formula; space group; functional; largest atomic moment [μB]; magnetisation [T]; lead of parallel spins over the best other order [meV per magnetic atom]
TiNi₄GeO₈; F4̄3m, #216; DFT (r2SCAN); 1.63; 0.00; -4